Computed values

HSE06 on r2SCAN+rVV10 geometries gives a slab model of the tetragonal HfO2 (001) surface (P42/nmc, free-standing, 6 cation layers) (indexed with a = 3.6 Å, b = 3.6 Å, c = 5.2 Å, clean slab biaxially strained by +3%, symmetry fixed) (remark: not checked against measurements; keeps its phase only while its symmetry is held) a specific surface energy (mean of both faces, relative to the equally strained crystal) of 1.34 J m-2, an energy relative to the unstrained bulk monoclinic (P21/c) phase of 641.4 meV per cation and an abs(E_vac(top face) − E_vac(bottom face)) of 0.00 eV.